a-Al2O3 with OH coverage of 7.2 nm⁻², F atom (in F5W; bonded to W) of the adsorbed product of the step O-H* + WF6 → O-WF5* + HF, adsorbed at a surface density of 0.90 × 10¹⁴ per cm² / r²SCAN on r²SCAN+rVV10 geometries (remark: one small patch, and a learned potential made the glass; the surface is metastable, as it has a lower form; the product may have lower forms; less sure, as electrons probably drifted into a level that the hole pulls down) / atoms-in-molecules (AIM) charge on F with the core vacancy present and its charge counted 0.06 e / core-hole-induced increase in the adsorbate's Bader electron count (overestimates CT) 0.27
clean monoclinic HfO2(-111) slab, F atom (bonded to Cl) of intact adsorbed ClF3, adsorbed at a surface density of 0.76 × 10¹⁴ per cm² / r²SCAN on r²SCAN+rVV10 geometries (remark: at best metastable, as a reacted form is lower) / ground-state partial charge on F from Bader analysis -0.44 e
AlN(10-10), with one F on each top Al and one H on each top N, surface F atom (bonded to Al, and to Mo of the adsorbate; level with the adsorbate-free surface's top heavy atom; one of 2 alike) beside intact adsorbed MoO2Cl2, adsorbed at a surface density of 1.08 × 10¹⁴ per cm² / r²SCAN on r²SCAN+rVV10 geometries / ground-state partial charge on F from Bader analysis -0.86 e / atoms-in-molecules (AIM) charge on F with the core vacancy present and its charge counted -0.05 e
(0001) face of SiC (4H polytype) in which every outermost silicon atom carries one hydrogen atom, F atom (in HF, which has no bond to the surface; bonded to H; donating an H bond to F) of reacted F2 (split into F (on Si) and HF (with H from the slab, with no bond to the surface)), adsorbed at a surface density of 1.02 × 10¹⁴ per cm² / r²SCAN on r²SCAN+rVV10 geometries (remark: other products may be lower) / ground-state partial charge on F from Bader analysis -0.79 e / atoms-in-molecules (AIM) charge on F with the core vacancy present and its charge counted 0.02 e / core-hole-induced increase in the adsorbate's Bader electron count (overestimates CT) 0.07